SrCd$_2$Si$_2$ (space group I4/mmm) / PBEsol+D3 / DOS within ~0.2 eV of E$_F$: 0.285 states/eV per atom
SrNiAgZn2 (space group Cmcm) / r²SCAN+rVV10 / DOS within ~0.2 eV of E$_F$: 0.508 states/eV per atom